Simulation summary

r²SCAN gives Fe2SBr2 (No. 12) a net spin moment of 0.0 Bohr magnetons per atom.